Crystal  Space group  Case  Method  Cell volume per atom [Å3/atom]
W3Ti2Al4  C222  -  PBEsol  15.5
Sr3PBi  Pm-3m  -  PBEsol  37.1
WMo2  P-3m1  -1.2% uniaxial strain along [0001]  PET-OMAD-S (machine-learned potential)  15.4
YSc2In2N5  R-3m  -1.5% biaxial strain in the (0001) plane  MACE-MPA-0 (machine-learned potential)  12.5